When a self-localized electron in Ca<sub>2</sub>Ge<sub>7</sub>O<sub>16</sub> in No. 117 is calculated with DFT-r2SCAN (remark: no self-trapped carrier was found), the trapping energy is 0.00 eV.
When dipotassium molybdate (20-1) in No. 12 (K-terminated, with O beneath, from the bulk band edges) is calculated with DFT-HSE06, the ionization potential is 5.84 eV.